formula  symmetry  case  lab value  method  remark  result
LiYCu2P2  P-3m1, #164  -  -  r2SCAN meta-GGA  -  average DOS within approximately ±0.2 eV of the Fermi level 0.059 states/eV per atom
Rh2Co  -  (0001) film, about 13 Å thick ({111} on the underlying cubic axes), with Ru for the outermost Rh  -  DFT-LDA  -  average DOS within approximately ±0.2 eV of the Fermi level 1.405 states/eV per atom; spin polarization near EF -15.28 %; largest local magnetic moment (spin contribution) 1.587 μ_B
L21 Rh2CuSn  -  (110) surface plane, 6.5 Å film  -  HSE06 hybrid DFT  -  average DOS within approximately ±0.2 eV of the Fermi level 0.422 states/eV per atom
Mg4In5Ga  P4/mmm, #123  (110) surface plane, 9.1 Å film  -  DFT-LDA  -  average DOS within approximately ±0.2 eV of the Fermi level 0.443 states/eV per atom
Co2Pd6Ni  Fmmm  -  -  DFT (PBEsol)  -  average DOS within approximately ±0.2 eV of the Fermi level 1.013 states/eV per atom; spin polarization near EF -66.12 %; largest local magnetic moment (spin contribution) 2.080 μ_B
SrAgCu  -  (11-20) film, about 11 Å thick, with Pd for the outermost Ag  -  r2SCAN meta-GGA  doubtful  average DOS within approximately ±0.2 eV of the Fermi level 0.329 states/eV per atom
MgTaN2  I41/amd, #141  -  -  HSE06 hybrid DFT  -  average DOS within approximately ±0.2 eV of the Fermi level 0.170 states/eV per atom
Mg5Rh4Ga2  P-1, #2  (001) surface plane, 22.4 Å film  -  DFT (PBEsol)  -  average DOS within approximately ±0.2 eV of the Fermi level 0.325 states/eV per atom
HfTa5Mo4  P4/mmm, #123  -  -  DFT (PBEsol)  -  average DOS within approximately ±0.2 eV of the Fermi level 0.911 states/eV per atom
Rh5AgIn4  P4/mmm, #123  (101) surface plane, 6.2 Å film  -  r2SCAN meta-GGA  -  average DOS within approximately ±0.2 eV of the Fermi level 0.626 states/eV per atom
ZrMnGe  Pnma  (010) surface, 5.6 Å film  -  SCAN+rVV10  -  average DOS within approximately ±0.2 eV of the Fermi level 0.723 states/eV per atom; spin polarization near EF 8.02 %; largest local magnetic moment (spin contribution) 3.771 μ_B
ScPd2Sn  P63/mmc  -  -  r2SCAN meta-GGA  -  average DOS within approximately ±0.2 eV of the Fermi level 0.466 states/eV per atom
MgScNiCu  F-43m  (110) surface, 8.8 Å film  -  HSEsol  -  average DOS within approximately ±0.2 eV of the Fermi level 0.495 states/eV per atom
ZrCoGa2  Cmcm, #63  -  -  r2SCAN meta-GGA  -  average DOS within approximately ±0.2 eV of the Fermi level 0.467 states/eV per atom
Zr2TiC2  C2/m, #12  (010) surface plane, 7.0 Å film  -  DFT (PBEsol)  -  average DOS within approximately ±0.2 eV of the Fermi level 0.535 states/eV per atom
Ca2YGa6  -  slab model of the (10-10) surface, about 13 Å thick ({11-20} on the underlying hexagonal axes), with Sc for the outermost Ca  -  HSE12s+SOC  -  average DOS within approximately ±0.2 eV of the Fermi level 0.429 states/eV per atom
CoIn2  -  slab model of the (101) surface, about 8 Å thick  -  HSE06 hybrid DFT  doubtful: the cells may be in different spin or electronic states, so their differences needn't come from the stated change  average DOS within approximately ±0.2 eV of the Fermi level 0.540 states/eV per atom
Sr2Pd  I4/mcm  (101) surface, 5.1 Å film  -  DFT-LDA  -  average DOS within approximately ±0.2 eV of the Fermi level 0.447 states/eV per atom
Tb2Co2Al  Immm, #71  (100) surface plane, 6.0 Å film  -  DFT (PBEsol)  -  average DOS within approximately ±0.2 eV of the Fermi level 3.320 states/eV per atom; spin polarization near EF -80.12 %; largest local magnetic moment (spin contribution) 5.975 μ_B
Hf5Ga  Cmmm, #65  (010) surface plane, 13.1 Å film  -  SCAN+rVV10  -  average DOS within approximately ±0.2 eV of the Fermi level 1.445 states/eV per atom
NbRhAl2  -  slab model of the (110) surface, about 8 Å thick (on the ordered crystal's own axes), with Ru for the outermost Al  -  HISS  -  average DOS within approximately ±0.2 eV of the Fermi level 0.525 states/eV per atom
RuPtNi2Al4  P4mm  (110) surface, 6.4 Å film  -  r2SCAN meta-GGA  -  average DOS within approximately ±0.2 eV of the Fermi level 0.412 states/eV per atom
TiNb2CN2  I4/mmm, #139  (110) surface plane, 6.5 Å film  -  DFT (PBEsol)  -  average DOS within approximately ±0.2 eV of the Fermi level 0.476 states/eV per atom
UGeTe  I4/mmm  -  ordered moment = 1.5 μB (UGeTe type, for U)  DFT-LDA  -  average DOS within approximately ±0.2 eV of the Fermi level 2.308 states/eV per atom; spin polarization near EF 77.75 %; largest local magnetic moment (spin contribution) 1.575 μ_B
MnGaGe  I4/mmm, #139  -  MnGaGe (Cu2Sb type, P4/nmm): ordered moment = 1.66 μB (for Mn, M(I) site)  HSE12s  -  average DOS within approximately ±0.2 eV of the Fermi level 0.239 states/eV per atom; spin polarization near EF -22.25 %; largest local magnetic moment (spin contribution) 4.023 μ_B
Ta2NbGa2  P4/mbm  (100) surface, 3.4 Å film  -  DFT-LDA  -  average DOS within approximately ±0.2 eV of the Fermi level 1.008 states/eV per atom
Pt2Sn  I4/mmm, #139  (100) surface plane, 3.9 Å film  -  r2SCAN meta-GGA  -  average DOS within approximately ±0.2 eV of the Fermi level 0.416 states/eV per atom
CaPtPdIn  F-43m, #216  (110) surface plane, 4.7 Å film  -  r2SCAN+SOC  doubtful  average DOS within approximately ±0.2 eV of the Fermi level 0.324 states/eV per atom
Ta3GeSi5  -  slab model of the (001) surface, about 13 Å thick ({0001} on the underlying hexagonal axes)  -  WC  -  average DOS within approximately ±0.2 eV of the Fermi level 0.633 states/eV per atom
Sr2PdAg  P4/mmm, #123  -  -  MVS  -  average DOS within approximately ±0.2 eV of the Fermi level 0.501 states/eV per atom; Fermi-surface average of vF 5.885 10⁵ m/s
Y2AgSe  Cmcm  (001) surface, 4.1 Å film  -  MS-PBEl  -  average DOS within approximately ±0.2 eV of the Fermi level 0.752 states/eV per atom
Rh2InSn  I4/mmm, #139  (100) surface plane, 6.5 Å film  -  SCAN+rVV10  -  average DOS within approximately ±0.2 eV of the Fermi level 0.665 states/eV per atom